Computed values

## Sr5CaAu6 intermetallic [Immm]
r2SCAN results
V/N: 26.9 Å³/atom

## FeRh3Ga2 intermetallic [P-3m1]
r2SCAN results
PDOS(EF) of iron 3d orbitals per eV per atom of Fe: 1.07
PDOS(EF) of rhodium 4d orbitals per eV per atom of Rh: 0.61
PDOS(EF) of gallium 4s orbitals per eV per atom of Ga: 0.015
PDOS(EF) of gallium 4p orbitals per eV per atom of Ga: 0.11

## Pd5SiBi [P4/mmm]
r2SCAN results
Bi 6p orbital occupancy per atom: 3.1
EF-referenced center of mass of the occupied Bi 6p partial DOS: -4.39 eV

## BaAuSb (barium gold antimonide) [P-6m2], 121Sb nuclear gamma resonance (NGR) spectrum
r2SCAN+rVV10 results
Sb isomer shift relative to InSb: 1.07 mm/s
Sb quadrupole coupling constant: 10.45 mm/s
principal EFG component Vzz at the Sb site: -23.8 ×10²¹ V/m²
asymmetry parameter of the electric field gradient at Sb: 0.00

## Y2Rh6BC [Fm-3m]
r2SCAN results
g(EF): 0.65 per eV per atom

## Pd6Ag5Ga [Immm]
r2SCAN results
E_form: -0.21 eV atom⁻¹

## CaSc3Rh4 intermetallic [R-3m]
r2SCAN results
Sc 3d orbital occupancy per atom: 1.7
EF-referenced center of mass of the occupied Sc 3d partial DOS: -2.41 eV
Rh 4d orbital occupancy per atom: 8.5
EF-referenced center of mass of the occupied Rh 4d partial DOS: -2.48 eV

## SrCa3Ni2 [C2/m]
r2SCAN+rVV10 results
E_form: -0.03 eV atom⁻¹

## Mg2Au3Zn4 [C2/m]
r2SCAN results
L* (CIELAB colour): 89
a*: -1
CIELAB b*: 2
CIELAB chroma: 3

## YCu4Zn [F-43m]
r2SCAN results
shear elastic modulus: 45.9 GPa
elastic modulus (E): 122 GPa
Poisson ratio: 0.33
density ρ: 7.79 g/cm3
bulk modulus of elasticity: 117 GPa
universal elastic anisotropy index: 0.18

## MnFeCl4 (manganese iron chloride) [C2/m]
r2SCAN+U+rVV10 results
electron effective mass m*: 2.40 m₀

## TaV2B (tantalum vanadium boride) [Cmcm]
r2SCAN results
g(EF): 0.68 per eV per atom